We ran DFT (PBEsol) on Pb4SSe2Te [P4/mmm] and found that its formation energy is -0.47 eV per atom.
When AgAlSiTe2Se2 [P1] is calculated with r2SCANh, the calculated band gap is 2.40 eV.
When La2Zn5Ga3 [P-4m2] is calculated with DFT (PBEsol) (remark: doubtful), the density of states within about 0.2 eV of the Fermi level is 0.361 states/eV per atom.
When FePt3 [I4/mmm] (-1.5% biaxial strain in the (001) plane) is calculated with DFT-LDA, the net magnetic moment is 0.88 μB per atom. Experimentally, unstrained FePt3 (disordered fcc, Fm-3m) has a saturation moment per atom of 1 μB (disordered by cold working, low temperature).
When MgCdGe2O4 [Pmm2] is calculated with sX-LDA, the calculated smallest direct gap is 0.894 eV and the median energy of the optical transitions is 3.980 eV.
When Zr4GaSi [I422] (at 3 GPa) is calculated with PET-OMAD-S (machine-learned potential), the volume is 18.8 Å³ per atom.
When Bi2Pb2O7 [Fd-3m] is calculated with MACE-MPA-0 (machine-learned potential), the formation energy is -1.20 eV per atom.
When Ta3AgAu2Zn6 [Cmmm] is calculated with r2SCAN meta-GGA, the density is 12.69 g/cm³, the mean distance to the nearest neighbour is 2.759 Å, the lattice constant a is 4.063 Å, the lattice constant b is 12.12 Å, the lattice constant c is 7.634 Å and the mean distance from the Ag site to its 12 nearest neighbours is 2.785 Å.
We ran r2SCAN meta-GGA on Ca3PbSe4 [P4/mmm] and found that its mean electron effective mass is 0.18 electron masses.
We ran PET-OMat-S (machine-learned potential) on pseudocubic CdIn2Se4 (on the lattice of MgIn2Se4) and found that its shear modulus (Hill average) is 14.59 GPa, its Young's modulus (Hill average) is 37.97 GPa, its elastic constant C11 is 44.74 GPa, its elastic constant C12 is 30.46 GPa, its elastic constant C13 is 24.43 GPa and its elastic constant C33 is 40.11 GPa.
We ran TM on Ga5BP4Sb2 [Pmm2] (remark: doubtful: it includes the strain energy of another functional's geometry) and found that its formation energy is -0.08 eV per atom.
When Pb3Ge12Si [R3m] is calculated with PET-MAD-S 1.6 (machine-learned potential), the formation energy is 0.16 eV per atom.
When PdCo4 [C2/m] is calculated with SevenNet-l3i5 (machine-learned potential), the bulk modulus is 166 GPa.
We ran r2SCAN meta-GGA on Ti5VC6 [C2/m] and found that its volume is 9.9 Å³ per atom.
We ran r2SCAN+rVV10 on TiPt3S8 [C2/m] (remark: doubtful) and found that its mean electron effective mass is 0.61 electron masses.
We ran DFT (PBEsol) on CsTaH6 [R-3] and found that its calculated smallest direct gap is 1.174 eV.
When Ta2MnIn [P4/mmm] is calculated with DFT (PBEsol), the elastic constant C33 is 265.4 GPa, the elastic constant C44 is 47.17 GPa, the Poisson's ratio (Hill average) is 0.319, the longitudinal speed of sound in a polycrystal is 4.500 km/s, the transverse speed of sound in a polycrystal is 2.318 km/s and the elastic Debye temperature is 302.9 K.
When HgAsSb [P4/nmm] is calculated with HSE06 hybrid DFT, the density of states within about 0.2 eV of the Fermi level is 0.274 states/eV per atom.
When HgPbZnCdS4 [Cm] is calculated with DFT (PBEsol), the volume is 24.7 Å³ per atom.
When Fe2Co2Al [R-3m] is calculated with DFT-LDA, the elastic constant C13 is 103.7 GPa, the elastic constant C33 is 419.7 GPa, the elastic constant C44 is 91.54 GPa, the largest spin moment on one atom is 2.315 μB, the magnetocrystalline anisotropy (positive for an easy axis) is 0.095 meV/atom and the magnetocrystalline anisotropy per volume (positive for an easy axis) is 1.413 MJ/m³.
We ran PET-OMat-S (machine-learned potential) on In6P4AsSb [P3m1] and found that its formation energy is -0.18 eV per atom.
We ran r2SCAN+D3(BJ) on LiH3NCl [P21] and found that its hole mass (harmonic mean over directions) is 1.760 m_e.
When TaFe4Hg [F-43m] (on the lattice of TaFe4Zn) is calculated with AM05, the net magnetic moment is 1.02 μB per atom.
When Sr4Hf3O10 [I4/mmm] (+0.5% biaxial strain in the (110) plane) is calculated with DFT (PBEsol), the volume is 14.3 Å³ per atom.